First-principles data

compound	space group	theory	remark	calculated band-gap energy [eV]
trigonal ErDyO₂S	P3m1, no. 156	DFT-HSE06	4f levels left out	4.12